First-principles data

Formula & Case & Method & Remark & Result \\
\hline
Si diffusion along the coincidence interface of Rh(111) with bcc Ta(110) & commensurate 6:5 supercell, rotated 19.5°, with Ta strained -0.4%/-2.4% & RPBE & the same calculation in r2SCAN missed its lab check; an idealized interface & relative energy of substitutional Si, referenced to the most stable Si state there 0.00 eV \\
Si diffusion along the Σ19 (116)[1-10] symmetric tilt grain boundary in bcc W & - & RPBE & the same calculation in r2SCAN missed its lab check & relative energy of substitutional Si, referenced to the most stable Si state there 0.00 eV; energy difference between the substitutional Si–vacancy pair on W sites and the most stable state of Si there 0.88 eV; energy of interstitial or interstitialcy Si above the most favourable Si configuration there 0.30 eV \\
silicon interfacial diffusion at the coincidence-lattice interface of Rh(111) against Al-terminated Al₂O₃(0001) in its α phase & commensurate 3:1 interface supercell, rotated 30°, Al₂O₃ strained -2.2%/-2.2% & DFT (PBEsol) & the same calculation in r2SCAN missed its lab check; an idealized interface; the cell's two interfaces act on each other across the thin layer & relative energy of substitutional Si, referenced to the most stable Si state there 0.00 eV; energy difference between the substitutional Si–vacancy pair on Rh sites and the most stable state of Si there 1.10 eV; energy of interstitial or interstitialcy Si above the most favourable Si configuration there 0.32 eV \\
silicon diffusing along a symmetric Σ3 (111)[11̄0] tilt boundary in FCC rhodium & - & RPBE & the same calculation in r2SCAN missed its lab check & relative energy of substitutional Si, referenced to the most stable Si state there 0.00 eV; energy difference between the substitutional Si–vacancy pair on Rh sites and the most stable state of Si there 1.43 eV \\